Simulation summary

Within HSE06, the Al 2p3/2 core level of InAl2N3 (space group No. 36) is found to have a binding energy with respect to the top of the valence band of 70.68 eV. Within r²SCAN, the N 1s core level of orthorhombic magnesium silicon nitride (reference: TiN, in space group 225) is found to have a binding energy with respect to the top of the valence band of 395.22 eV, a binding energy shift ΔEB of -1.95 eV, an initial-state contribution to the core-level shift of -3.61 eV and a core-hole screening contribution to the binding energy shift of 1.66 eV.